Computed values

* SrTiO3 (perovskite, 4 f.u.) with Ca-for-Ti substitution (×1) and O vacancy (×1), lowest arrangement found, stress-free, space group Cm, pseudocubic axes a ≤ b ≤ c: PBEsol (remark: the same calculation in PBEsol on the r2SCAN+rVV10 structure missed its lab check; the perovskite cell is partly reconstructed) optical permittivity along a 4.83, optical permittivity along b 4.77, optical permittivity along c 4.53
* Sn-doped rutile TiO2 (1 Sn replacing Ti in 8 formula units), stress-free, space group C2/m, the ideal rutile cell's axes a ≤ b: LDA (remark: the same calculation in PBEsol on the r2SCAN+rVV10 structure missed its lab check) optical permittivity along a 6.89, optical permittivity along b 6.89, optical permittivity along c 8.12